First-principles data

| formula | system | theory | remark | Bader charge of the reacting Ru atom at the transition state [e] | Bader charge of the reacting Ti atom at the transition state [e] | Bader charge of the reacting Cl atom at the transition state [e] |
|---|---|---|---|---|---|---|
| bare Ru(0001) slab | reaction TiCl4 → TiCl3* + Cl*, 1.01 nm² cell | r²SCAN+rVV10 | other bonds change too | -0.05 | 1.60 | -0.50 |